Simulation summary

We ran r²SCAN+rVV10 on a bismuth substitutional on tin (Bi_Sn) in SnSi₃CGe₃ (Cm, No. 8) (site fraction 1/4) and found that its calculated gap between filled and empty levels is 0.000 eV.
When neutral antisite germanium on the silicon sublattice (Ge_Si) (site 3 of 3) in ordered Sn₀.₂₅Si₀.₂₅Ge₀.₅ (P3m1, No. 156) (36-atom supercell) is calculated with DFT-PBEsol, the calculated gap between filled and empty levels is 0.000 eV.
We ran DFT (LDA) on a carbon substitutional on nitrogen (C_N) (next to 4 Al) in ordered In₀.₅Al₀.₅N (P3m1, No. 156) (with 25% carbon) and found that its calculated gap between filled and empty levels is 0.000 eV.
When Ti substituting for Lu in LuScB2O6 (R-3) (1 in 4) is calculated with DFT-HSE06, the calculated gap between filled and empty levels is 3.094 eV, the net spin moment of the cell is 1 μB and the largest spin moment on one atom is 0.913 μB.
We ran DFT (LDA) on Cd2Zn3O5 (I-4m2) and found that its calculated gap between filled and empty levels is 0.169 eV.
We ran HSE03 on a lead substitutional on bismuth (Pb_Bi) (3-fold site) in BiSbS₃ (Cm, No. 8) (site fraction 1/6) and found that its calculated gap between filled and empty levels is 0.176 eV and its largest spin moment on one atom is 0.132 μB.
We ran DFT (LDA) on a neutral silicon vacancy defect (Vac_Si) (site 4 of 4) in SnGe₇Si₄ (P3m1, No. 156) (36-atom supercell) and found that its calculated gap between filled and empty levels is 0.000 eV.
We ran DFT-r2SCAN on a neutral silicon vacancy defect (Vac_Si) (site 1 of 9) in ordered Ge₀.₂₅Si₀.₇₅ (Cm, No. 8) (36-atom supercell) (remark: doubtful: the moment doesn't fit the electron count, so bands are partly filled on this k-mesh) and found that its calculated gap between filled and empty levels is 0.000 eV.